First-principles data

Q: What does r2SCAN+rVV10 give for (benzene)(1,3-cyclohexadiene)ruthenium adsorbed on clean TiSi2(001) with the C54 structure (1.57 nm² cell) (remark: the adsorbed molecule has a nearly broken bond; the slab has a lower form)?
A: The shortest ruthenium–silicon distance, from the molecule to the surface is 2.24 angstrom, the shortest carbon–silicon distance, from the molecule to the surface is 1.95 angstrom, the shortest hydrogen–titanium distance, from the molecule to the surface is 1.94 angstrom, the maximum Ru-C bond elongation upon adsorption is 90 % and the net molecular charge in the adsorbed state (Bader partitioning) is -2.40 e.